RbAgO2 (space group Cmcm) / MACE-MPA-0+D3(BJ) (machine-learned potential) (remark: doubtful: it relaxed to a cell whose proportions differ from the given one's by over 8%) / cell volume per atom: 20.3 Å^3/atom
CrNi5 (space group P4/mmm), (1 1 0) facet, d_slab = 6.9 Å / TM (remark: doubtful: it includes the strain energy of another functional's geometry) / surface energy γ: 3.03 J/m2
Ba3In2O6 (space group I4/mmm), Lu on the Ba site (8-fold site), 1 of 9 replaced / GGA-PBEsol / substitutional energy: -1.16 eV
CaLaZnIn (space group F-43m), (1 1 0) facet, d_slab = 5.3 Å / r²SCAN / avg. NN distance rNN: 3.094 Å / slab thickness between the outermost nuclei: 3.410 Å / shortest interatomic distance: 3.011 Å